{"formula": "hexagonal Dy6FeTe2", "sg": "P-62m", "xc": "r2SCAN+rVV10", "enthalpy of formation [eV per atom]": -0.72}
{"formula": "Sr2Mg12Sn7", "sg": "P-3", "xc": "r2SCAN", "remark": "has imaginary modes", "wavenumber of the most imaginary phonon mode [1/cm]": -33}